Simulation summary

Formula	Theory	Remark	Result
amorphous Sn-Ga-Ge-O (cation ratio Sn:Ga:Ge = 57:23:20)	r2SCAN	a learned potential made the glass	dielectric constant κ (static) 13.799
amorphous germanium-silicon-sulfur (39 at.% Ge, 10 at.% Si and 51 at.% S)	r2SCAN	a learned potential made the glass	dielectric constant κ (static) 14.946
amorphous germanium-selenium (41 at.% Ge and 59 at.% Se)	r2SCAN	a learned potential made the glass	dielectric constant κ (static) 13.565
amorphous Si63N22H15 at 2.048 g/cm³	r2SCAN	a learned potential made the glass	dielectric constant κ (static) 11.019
amorphous germanium-tellurium-selenium-sulfur (47 at.% Ge, 19 at.% Te, 16 at.% Se and 18 at.% S)	r2SCAN	a learned potential made the glass	dielectric constant κ (static) 21.445
amorphous Al-doped Ta2O5 (18 cation % Al)	r2SCAN	a learned potential made the glass	dielectric constant κ (static) 16.391
amorphous IGZO (Zn:In:Ga = 79:12:9)	r2SCAN	a learned potential made the glass	dielectric constant κ (static) 12.737
amorphous Hf50Si50 oxide	r2SCAN	a learned potential made the glass	dielectric constant κ (static) 9.628
amorphous (Hf0.75Zr0.17Si0.08)O2	r2SCAN	a learned potential made the glass	dielectric constant κ (static) 19.344
amorphous Ta-Ga-Hf-O (cation ratio Ta:Ga:Hf = 72:17:11)	r2SCAN	a learned potential made the glass	dielectric constant κ (static) 15.968
amorphous Ta70Al30 oxide	r2SCAN	a learned potential made the glass	dielectric constant κ (static) 13.227
amorphous InGaZnO4	r2SCAN	a learned potential made the glass	static permittivity relative to vacuum, ε_r(ω → 0) 12.78; electronic dielectric constant ε_∞ 4.14
amorphous ITZO (In:Sn:Zn = 66:17:17)	r2SCAN	a learned potential made the glass	dielectric constant κ (static) 16.225
amorphous Hf-Sc-O (cation ratio Hf:Sc = 67:33)	r2SCAN	a learned potential made the glass	dielectric constant κ (static) 19.887
amorphous Si94La6 oxynitride with 70% N	r2SCAN	a learned potential made the glass	dielectric constant κ (static) 8.064
amorphous Ta43Ti33Si24 oxide	r2SCAN	a learned potential made the glass	dielectric constant κ (static) 15.859